HISS run on beta-Ga2O3, S_O, on the O site with 3 Ga neighbours at a mean 1.91 Å, net spin 1 μB at charge +3 and 0 μB at charge +2 (remark: one charge is never the lowest (negative U); such barriers missed their lab check, and real ones can be far lower) finished: Eb,n (classical, CC diagram, q = +3 before capture) = 1.71 eV, Marcus activation energy for electron capture by the defect in charge state +3 = 1.80 eV
ωB97M-V/SMD//B3LYP-D4 with 12 explicit outer waters and a learned potential's vibrations run on the aqueous conversion of [Ce(C3H2O4)2(OH)(H2O)2]²⁻ (capped trigonal prismatic, doublet, ligand bound by 4 carboxyl O) to [Ce(C3H2O4)2(OH)(H2O)3]²⁻ (dodecahedral, doublet, ligand bound by 4 carboxyl O), balanced by liquid water; ligand, in any protonation state: malonate (remark: not checked against measurements; unsure by about 10 kJ/mol) finished: standard Gibbs free energy change at 25 °C = 2.0 kJ/mol